Simulation summary

| compound | symmetry | system | theory | E_form [eV per atom] | experiment |
|---|---|---|---|---|---|
| Pt5ZnAl2 | Cmmm, No. 65 | - | r2SCAN+rVV10 | -0.82 | - |
| GdNiSi2 | Cmcm, No. 63 | - | r2SCAN | -0.85 | - |
| Ra3Er2O5Cl2 | I4/mmm, No. 139 | - | r2SCAN | -3.31 | - |
| NbTeSe | R3m, No. 160 | - | r2SCAN+D4 | -0.78 | - |
| BeIn2Se4 | I-42m, No. 121 | - | r2SCAN | -0.77 | - |
| hexagonal close-packed zinc | - | spin-unpolarized | r2SCAN+rVV10 | 0.00 | - |
| Zr3Te2 | I4/mmm, No. 139 | - | r2SCAN | -0.84 | - |
| K3Sc(PO4)2 | P-3m1, No. 164 | - | r2SCAN+rVV10 | -2.83 | - |
| HfTaSe | P4/nmm, No. 129 | - | r2SCAN | -0.86 | - |
| SrNdCoO4 | I4mm | - | r2SCAN+U | -2.70 | - |
| Fe7Ni2 | P-3m1, No. 164 | - | r2SCAN | -0.04 | - |
| ScTi4N6 | Cmcm, No. 63 | - | r2SCAN | -1.85 | - |
| SnW17Se36 | P-6m2 | - | r2SCAN+rVV10 | -0.54 | - |
| Ca2Hg7 | P-3m1, No. 164 | - | r2SCAN | -0.36 | - |
| dizirconium silicide (Zr2Si) | I4/mcm, No. 140 | - | r2SCAN | -0.83 | formation enthalpy = -210 kJ/mol, or -0.724 eV/atom (298 K) |
| Ti2TaPt5 | Ibam | - | r2SCAN | -0.92 | - |
| AgRhS2 | R3m, No. 160 | - | r2SCAN+D4 | -0.43 | - |
| Tl3NbTe4 | I-43m, No. 217 | - | r2SCANh | -0.45 | - |
| RuMo7S16 | Amm2 | - | r2SCAN+rVV10 | -0.87 | - |
| Cs2Sn2Se5 | C2/c, No. 15 | - | r2SCAN+rVV10 | -0.90 | - |
| TlLu7Ta8O32 | C2, No. 5 | - | r2SCANh | -3.37 | - |
| Mg3Pd5 | Pbam, No. 55 | - | r2SCAN | -0.63 | - |
| AgCdAlTe3 | Cc, No. 9 | - | HSE06+D3 | -0.40 | - |
| Bi2Ti4O11 | C2/m | - | r2SCAN | -2.75 | - |
| potassium dichromate (K2Cr2O7) | C2/c, No. 15 | - | r2SCAN | -2.03 | K2Cr2O7 (α, P-1): formation enthalpy = -2033 kJ/mol, or -1.916 eV/atom (298 K) |
| Zr3TiFe8 | R3m, No. 160 | - | r2SCAN | -0.20 | - |
| Hg4TeS3 | Pmn21, No. 31 | - | r2SCAN+rVV10 | -0.18 | - |
| Sr3IrZn3 | Cmcm, No. 63 | - | r2SCAN+rVV10 | -0.23 | - |
| PbAl2O5 | Cmcm, No. 63 | - | r2SCAN | -2.31 | - |
| V3W4Mo4 | C2/m | - | r2SCAN | -0.09 | - |
| gold(I) fluoride (AuF) | Fm-3m, No. 225 | - | r2SCAN | -0.29 | - |
| La2GaN3 | C2/c, No. 15 | - | r2SCAN | -1.26 | - |